Computed values

ZB indium phosphide, P_{In}–Sn_{In} pair, Cs geometry, charge q = +1 by HSE06 at r2SCAN's lattice => average P–P bond length over 3 bonds to the defect P in a 64-site supercell with one k-point 2.257 angstrom